Computed values

crystal & space group & functional & size of the change in the HSE06 band gap for 1% of stretch in the plane [meV] \\
\hline
Ga$_2$Mg$_2$Te$_5$ & #164 & hybrid DFT (HSE06) & 84.6 \\